Simulation summary

unsupported 10-cation-layer slab model of the (11-20) surface of α-Al2O3 (corundum, R-3c), 4.8 x 4.8 x 13.0 Å reference cell for hkl, uncovered surfaces
functional: r²SCAN+rVV10
remark: not checked against measurements; the k-mesh can miss a band edge
mean electron affinity χ of the two faces, referenced to the bulk conduction band minimum: 1.61 eV

a free-standing (101) film of 5 cation layers cut from tetragonal (P42/nmc) Hf0.5Zr0.5O2, indexed on a 3.6 × 3.6 × 5.2 Å cell, Hf and Zr in alternate planes, at +1.5% biaxial strain, bare
functional: r²SCAN+rVV10
remark: not checked against measurements; it may have no barrier to the lower form; only metastable; the k-mesh can miss a band edge
bulk-referenced electron affinity (positive polarization face): 2.74 eV
χ (bulk CBM, P⁻ surface): 2.81 eV

a free-standing (011) film of 8 cation layers cut from monoclinic (P21/c) HfO2, with 4 H2O taken up on each face per 37 Å² cell
functional: one-shot HSE06 on r²SCAN+rVV10 orbitals and geometries
remark: not checked against measurements; the lowest empty level may be a vacuum state; some molecules are loosely bound and turn easily; sensitive to the arrangement of H; the k-mesh can miss a band edge
depth of the conduction band minimum below the vacuum level, averaged over both faces: 0.64 eV
computed bandgap (counting any surface states): 5.35 eV

a free-standing (111) film of 5 cation layers cut from monoclinic (P21/c) ZrO2, 2×1 cell, bare
functional: r²SCAN+rVV10
remark: not checked against measurements; the k-mesh can miss a band edge
mean electron affinity χ of the two faces, referenced to the bulk conduction band minimum: 3.06 eV